Computed values

crystal, symmetry, system, functional, remark, result
rutile-structured TiO2 with Ti-site Ge substitution (5 in 8 f.u.), -, "one quasi-random cell, stress-free, space group Immm", DFT-PBEsol, not checked against measurements, "lowest zone-centre optical mode frequency (24-atom cell, LO–TO splitting neglected) 61 1/cm; frequency of the hardest optical Γ mode in the 24-atom cell with no LO-TO correction 821 1/cm"
rupture of the silicon–oxygen bond of the low-k organosilicate model compound Si(CH3)2(OH)-OH by the HF2⁻ anion in an aqueous medium, -, "3 extra explicit H2O, [etchant] = 1 M, associative pathway", ωB97M-V/SMD//B3LYP-D4, this method missed its lab check, "G(reactant complex) − G(separated reactants) at 25 °C 16.3 kJ/mol; free energy of TS1 (Si–F formation with H transfer) relative to the isolated reactants at 25 °C 62.4 kJ/mol; ΔG(INT) vs. separated reactants (adduct, 25 °C) 45.4 kJ/mol; Gibbs energy at 25 °C of the second transition state, where the silicon–oxygen bond breaks, referenced to infinitely separated reactants 46.5 kJ/mol; ΔG(separated reactants → product complex) at 25 °C 7.2 kJ/mol"
tBuNH2 adsorbed on bare NiAl(110), -, "coverage 1.08 per nm², intact", rev-vdW-DF2, -, minimum N-Al distance between adsorbate N and surface Al 2.11 Å
zinc blende InP, F-43m, "complex formed by a substitutional oxygen impurity at the phosphorus site and a substitutional nitrogen impurity at the phosphorus site, charge 0, Cs symmetry, local vibrational mode: the highest of 6", DFT-r2SCAN, -, harmonic ¹⁴N → ¹⁵N isotope shift for the defect N atom -14.3 1/cm
gas-phase dissociative electron attachment e⁻ + AuMe(CO) → AuMe⁻ + CO, -, -, PBE0-D3(BJ)//ωB97X-D3(BJ), not checked against measurements, 0 K thermochemical threshold energy 0.97 eV
"In-Ga-Zn oxide (amorphous, 1:1:4 metal atomic ratio)", -, "O atom (bonded to 1 Ga and 3 Zn; 2.87 Å from the defect) at an O vacancy holding two H (charge +2; as one H on metal and a hydroxyl; the missing O was bonded to 2 Ga and 1 Zn; nearest metals Ga at 1.8 Å, Zn at 1.9 Å, Ga at 2.0 Å, Ga at 3.2 Å and Ga at 3.4 Å)", HSE06 on r²SCAN geometries, such values missed their lab check; a learned potential made the glass, ¹⁷O quadrupole coupling C_Q (eQV_zz/h) -3.37 MHz
"1,3-dimethylimidazol-2-ylidene adsorbed on amorphous HfO2 with 6.7 OH per nm²", -, associative (non-dissociative) adsorption at 0.84 nm⁻², r²SCAN+rVV10, "one small patch, and a learned potential made the glass", net charge of the adsorbed species by Bader partitioning 0.08 e; vacuum-level change caused by the adsorbate -0.77 eV
"In-Ga-Zn oxide (amorphous, 1:3:6 metal atomic ratio)", -, "O atom (bonded to 4 Zn; 3.27 Å from the defect) at an O vacancy (charge +2; the missing O was bonded to 1 In, 2 Ga and 1 Zn; nearest metals Zn at 2.3 Å, In at 2.6 Å, Ga at 2.8 Å, Ga at 2.9 Å and Ga at 3.1 Å)", LAK on r²SCAN geometries, "such values missed their lab check; a learned potential made the glass; the sign means little, as η is near 1", ¹⁷O quadrupole coupling C_Q (eQV_zz/h) -1.52 MHz